DFT results

With HSE06-D3(BJ)//r2SCAN+rVV10 with a CCSD(T) cluster correction, we obtain for the etch step (*O)2SiF2 + HCOOH(g) → (*O)SiF2(OCHO) + *OH (HCOOH breaking the Si-O back bond; once the site has reacted with 1 HF) on amorphous SiO₂ surface bearing 4.1 OH per square nanometer (Si site with initial bond lengths Si-F 1.57, 1.58 Å and Si-O 1.60, 1.61 Å, breaking the 1.61 Å bond, 1.45 nm² cell) (remark: not checked against measurements; one patch of a glass that a learned potential made; one site of one small amorphous model; the surface is metastable, as it has a lower form) an E_ads = E(surface + reactant) − E(surface) − E(reactant) of -0.67 eV and a relative energy of the product (separated reactants = 0) of 0.16 eV.
Calculations on the reaction Ge2H6(g) + H* → GeH3* + GeH4(g) (exchange with a surface group; the molecule's Ge atom gives one of its own H atoms to the leaving group, and takes the surface's) at a surface Si atom on H-covered Si(110) (1.25 nm² cell) with RPBE//r2SCAN+rVV10 (remark: not checked against measurements) yield an adsorption energy before reaction, E(adsorbed) − E(separated) of 0.16 eV, an energy change on going from the separated reactants to the separated products of 0.22 eV, a reaction energy ΔE, separated reactants → adsorbed products (before desorption) of 0.32 eV and an energy needed to release the adsorbed product into the gas phase of -0.10 eV.
Calculations on the etch step (*Ge)3GeF + HF(g) → (*Ge)2GeF2 + *GeH (HF breaking the Ge-Ge back bond) on Ge(111), with one H on each top Ge atom (1.25 nm² cell) with RPBE//r2SCAN+rVV10 (remark: not checked against measurements) yield an E_ads = E(surface + reactant) − E(surface) − E(reactant) of -0.18 eV and a relative energy of the product (separated reactants = 0) of 0.73 eV.
Calculations on the reaction H(g) + Cl* → HCl(g) (abstraction by a radical) at a surface Si atom on Si₀.₅Ge₀.₅(001) 2×1, Cl-covered, strained to Si, −2.0% (2.36 nm² slab cell) with HSE06-D3(BJ)//r2SCAN+rVV10 with a ωB97M-V cluster correction (remark: not checked against measurements; one random arrangement of the alloy) yield an adsorption energy before reaction, E(adsorbed) − E(separated) of 0.03 eV, an energy change on going from the separated reactants to the separated products of -0.27 eV, a reaction energy ΔE, separated reactants → adsorbed products (before desorption) of -0.56 eV and an energy needed to release the adsorbed product into the gas phase of 0.29 eV.